Calculated properties

According to SG4, C4Se6 in P21/c (at 4 GPa) (remark: doubtful) has an electron effective mass of 1.13 m_e.
At the HSE06 hybrid DFT level, Pb3O4 in Pbam (+1% uniaxial strain along [100]) shows an electron effective mass of 0.47 m_e.
According to HSE06 hybrid DFT, In3Al3P2As4 in P3m1 (-0.75% biaxial strain in the (0001) plane) has an electron effective mass of 0.10 m_e.
According to r2SCAN+D3(BJ), C12H16CdN2S8 in C2/m has an electron effective mass of 1.74 m_e.
At the DFT (PBEsol) level, MgB2GeO6 in R-3 (+1.5% shear strain between [1-100] and [0001]) shows an electron effective mass of 1.05 m_e.
At the r2SCAN+D3(BJ) level, C16H11ClO in P1 (remark: doubtful) shows an electron effective mass of 5.79 m_e.
At the PBEsol+U level, LaMnSbO6 in P312 (at 3 GPa) shows an electron effective mass of 1.61 m_e.
At the HSE06 hybrid DFT level, AgSeO2F in P21/m shows an electron effective mass of 1.06 m_e.
According to rMS-RPBEl, Ba2ZnO3 in P-3m1 has an electron effective mass of 0.38 m_e.
According to MGGAC, tetragonal CHN (at 4 GPa) has an electron effective mass of 1.28 m_e.
At the HSE06 hybrid DFT level, Al4AsP3S8Se8 in C2 shows an electron effective mass of 0.81 m_e.
According to rev-vdW-DF2, W2MoSe4Te2 in P3m1 (+0.75% biaxial strain in the (0001) plane) (remark: doubtful) has an electron effective mass of 0.47 m_e.
At the vdW-DF2 level, Al4InP2Sb3 in Imm2 (+0.75% uniaxial strain along [001]) (remark: doubtful: the gap is so narrow that the bands may be inverted) shows an electron effective mass of 0.05 m_e.
According to GLLB-SC, CsO2Cl in Cmcm (+1.5% biaxial strain in the (100) plane) (remark: doubtful: the differences between the cells may be largely numerical noise or rounding) has an electron effective mass of 1.15 m_e.
At the r2SCAN meta-GGA level, CdMnSe2 in Cm shows an electron effective mass of 0.17 m_e.
According to WC, Sr2BiSbO4BrCl in Pm (at 2 GPa) has an electron effective mass of 0.80 m_e.
At the mBJ level, Zn2Sn2GeO8 in C2/m shows an electron effective mass of 0.39 m_e.
According to r2SCAN meta-GGA, La3Au3Sb4 in I-43d has an electron effective mass of 0.30 m_e.
According to rVV10, C8H10 in P2_1/c (at 4 GPa) has an electron effective mass of 1.73 m_e.
At the DFT (PBEsol) level, AuInGeSe2S2 in C2 (-1.6% uniaxial strain along [100]) shows an electron effective mass of 0.09 m_e.
At the HSEsol level, KFeAlH6 in P312 (on the lattice of KOsAlH6) shows an electron effective mass of 1.44 m_e.
According to HSE06 hybrid DFT, BeAs2 in C2/c (+0.8% biaxial strain in the (001) plane) has an electron effective mass of 0.22 m_e.
According to HSE06 hybrid DFT, ThNF in R-3m has an electron effective mass of 0.93 m_e.
According to optB88-vdW, PbZrF6 in Cmme (remark: doubtful) has an electron effective mass of 2.34 m_e.
According to DFT (PBEsol), MgCdS2 in P3m1 (+1% biaxial strain in the (10-10) plane) has an electron effective mass of 0.19 m_e.
According to AK13, C9H5N in P-1 (-1.5% biaxial strain in the (001) plane) has an electron effective mass of 4.79 m_e.
According to GLLB-SC, 2H-SnS2 in P-3m1 (+3.6% shear strain between [1-100] and [11-20]) has an electron effective mass of 0.49 m_e.
At the HSE06 hybrid DFT level, Y3GaO6 in Cmc2_1 (+0.8% uniaxial strain along [100]) shows an electron effective mass of 0.46 m_e.
According to WC, TeSe3O in P1 has an electron effective mass of 0.50 m_e.
At the TASK level, Al4GaNP4 in Imm2 (-2% uniaxial strain along [001]) (remark: doubtful: the differences between the cells may be largely numerical noise or rounding) shows an electron effective mass of 0.30 m_e.
At the DFT (PBEsol) level, MgHgGe2P4 in I-4 shows an electron effective mass of 0.10 m_e.
According to mBJ, Zn2Pb2GeO8 in C2/m (on the lattice of Zn2Sn2GeO8) has an electron effective mass of 0.37 m_e.